Computed values

## intermetallic IrPd$_{3}$Zn$_{4}$ (P4/mmm, no. 123)
SOGGA results
volume: 13.5 Å³ per atom

## magnesium ruthenium cobalt antimonide (Mg$_{2}$RuCoSb$_{2}$) (C2/c, no. 15), Mg$_{\mathrm{Co}}$[0], 24-atom simulation cell
GGA-PBEsol results
density of states within about 0.4 eV of the Fermi level: 0.567 states/eV per atom
spin polarisation near the Fermi level: -0.66 %
net spin moment of the cell: 0.469 μB
largest spin moment on one atom: 0.271 μB

## strontium magnesium arsenide (SrMg$_{2}$As$_{2}$) (P-3m1, no. 164), (10-11) facet, 6.8 Å thick layer
rSCAN results
electron affinity: 2.17 eV

## WMoSTe3 (Cm), As substituting for Te (site 1 of 3), 1 in 12
GAM results
remark: doubtful: it includes the strain energy of another functional's geometry
substitution energy: 0.74 eV

## HfTiNi2 (P21/m), (100) surface, 4.7 Å film
r2SCAN+rVV10 results
work function: 4.03 eV

## RbCuC2 (P42/mmc)
r²SCAN results
computed widest gap near the Fermi level: 2.014 eV
computed gap between filled and empty levels: 2.014 eV

## ordered Ta$_{0.125}$Nb$_{0.875}$ (I4/mmm, no. 139), V$_{\mathrm{Nb}}$[0] (site 3 of 3), 32-atom simulation cell
r²SCAN results
density of states within about 0.4 eV of the Fermi level: 1.325 states/eV per atom

## (1 1 0) intermetallic Sc$_{4}$ZrRh surface (C2/m, no. 12), 9.4 Å thick layer
PET-OMat-S (machine-learned potential) results
surface energy: 1.36 J/m²

## titanium tin oxide (Ti$_{6}$Sn$_{2}$O) (Fm-3m, no. 225), (1 1 1) facet, 14.3 Å thick layer
r²SCAN results
surface energy: 1.66 J/m²

## chalcopyrite CuBSe$_{2}$, P$_{\mathrm{Cu}}$, substituted fraction x = 1/8
SevenNet-0+D3(BJ) (machine-learned potential) results
substitution energy: 1.71 eV

## francium tin iodide (Fr$_{2}$SnI$_{4}$) (I4/mmm, no. 139), (1 0 0) facet, 6.1 Å thick layer
PET-MAD-S 1.6 (machine-learned potential) results
surface energy: 0.12 J/m²

## magnesium telluride (MgTe) (R-3m, no. 166), two-dimensional structure, 1L
HSE06+D3 results
electron affinity: 2.76 eV